Computed values

Formula; Space group; Functional; Remark; Electron effective mass [electron masses]
ordered Sn0.1Si0.7Ge0.2; Cm; HSE12; doubtful; 0.25
Hg1 S1 Sn1; P3m1; MS0; doubtful: the gap is so narrow that the bands may be inverted; 0.25
ordered MgS0.2Se0.8; Immm; r²SCAN; doubtful; 0.31
Al1 Ga2 In1 Sb4; I-4; PBEsol; doubtful: the gap is so narrow that the bands may be inverted; 0.02
Be1 Hg1 Te3 Zn1; P3m1; HSE06; -; 0.11
Li2CdGeSe2Te2; C2; HSE06; doubtful; 0.19
AlInSi2O7; C2; SG4; -; 0.43
Sr3TiSn2O9; P-3m1; r²SCAN; -; 1.20
KLaS2; P63/mmc; r²SCAN; -; 0.75
Pb4GeSe2Te3; R3m; LDA; -; 0.11
Cd4S3O; P-43m; PBEsol; -; 0.05
Ag3VSSe3; R3m; r²SCAN; doubtful; 3.80
Al3 B2 Ga3 P8; R3m; PBEsol+D3(BJ); doubtful; 0.30
Na2InGaS4; I-4; HLE17; -; 0.45
Ba2 Na1 O4 Sc1; P4/mmm; r²SCAN; -; 0.51
K1 Lu1 O2; R3m; r²SCAN; -; 0.42
Cs2 Ir1 Li1 O6; Fm-3m; PBEsol; -; 0.84
Cd6 S2 Se3 Te1; P3m1; r²SCAN; -; 0.11
Cd1 H6 Na1 Sc1; P-6; r2SCAN+SOC; -; 0.53
Br6 Hg1 In1 Rb1; P312; PBEsol+D3(BJ); -; 0.48
Sc4SSe3Te2; R3m; vdW-DF; -; 0.73
Al1 Cs2 Te4 V1; C2; HSE12s; -; 1.57
Be1 Mg3 S1 Se1 Te2; Cm; PBEsol; -; 0.26
SrLaPSe; R3m; r²SCAN; -; 0.39